Calculated properties

| Compound | Space group | Theory | Result |
|---|---|---|---|
| Li<sub>2</sub>Ga<sub>2</sub>TiGeO<sub>8</sub> | P2<sub>1</sub>2<sub>1</sub>2<sub>1</sub> | r²SCAN | depth of the self-trapped hole's level 2.09 eV; hole self-trapping energy 0.92 eV |
| LaDyO<sub>2</sub>Cl<sub>2</sub> | P2<sub>1</sub>/m | r²SCAN+rVV10 | depth of the self-trapped hole's level 1.95 eV; hole self-trapping energy 0.67 eV; hole hopping barrier 0.19 eV |
| Zr4O11H6 | C2 | r²SCAN+rVV10 | depth of the self-trapped hole's level 2.94 eV; hole self-trapping energy 1.34 eV; depth of the level of a hole self-trapped on O 2.94 eV |
| Ba<sub>7</sub>I<sub>2</sub>F<sub>12</sub> | I4/mmm | r²SCAN+rVV10 | depth of the self-trapped hole's level 1.53 eV; hole self-trapping energy 0.50 eV; hole hopping barrier 0.08 eV |
| Na<sub>11</sub>CuSi<sub>12</sub>O<sub>12</sub>N<sub>12</sub> | P1 | r²SCAN+rVV10 | depth of the self-trapped hole's level 3.04 eV; hole self-trapping energy 1.87 eV |
| Li3Zn2Be2Al3S10 | Pna21 | r²SCAN | depth of the self-trapped hole's level 1.12 eV; hole self-trapping energy 0.22 eV |
| Cs8(N3)7(OH) | Pmm2 | r²SCAN | depth of the self-trapped hole's level 2.40 eV; hole self-trapping energy 1.22 eV |
| yttrium scandate | Ibca | r²SCAN | depth of the self-trapped hole's level 1.74 eV; hole self-trapping energy 0.61 eV |
| BaAl4O7 | Pnma | r²SCAN | depth of the self-trapped hole's level 2.72 eV; hole self-trapping energy 1.15 eV |
| Sm3Sc(HO2)(SeO4)4(OH)3·4H2O | P1 | r²SCAN+rVV10 | depth of the self-trapped hole's level 3.00 eV; hole self-trapping energy 1.48 eV |
| Ga<sub>2</sub>Ge<sub>2</sub>O<sub>7</sub> | P2<sub>1</sub>/c | r²SCAN | depth of the self-trapped hole's level 2.16 eV; hole self-trapping energy 0.99 eV |
| Ga<sub>5</sub>V<sub>4</sub>O<sub>16</sub>(PO<sub>4</sub>)·H<sub>2</sub>O | P1 | r²SCAN | depth of the self-trapped hole's level 2.63 eV; hole self-trapping energy 1.32 eV; depth of the level of a hole self-trapped on O 2.63 eV |
| BaSi<sub>4</sub>O<sub>9</sub> | P-6c2 | r²SCAN | depth of the self-trapped hole's level 1.93 eV; hole self-trapping energy 0.68 eV |
| Rb<sub>2</sub>(NO<sub>2</sub>)Br | Pmc2<sub>1</sub> | r²SCAN | depth of the self-trapped hole's level 3.26 eV; hole self-trapping energy 1.51 eV |
| RbCa<sub>2</sub>Mo<sub>2</sub>O<sub>8</sub>(OH)·H<sub>2</sub>O | P1 | r²SCAN | depth of the self-trapped hole's level 3.27 eV; hole self-trapping energy 1.50 eV; depth of the level of a hole self-trapped on O 3.27 eV |
| Be2Si3CN4 | F222 | r²SCAN | depth of the self-trapped hole's level 0.61 eV; hole self-trapping energy 0.10 eV |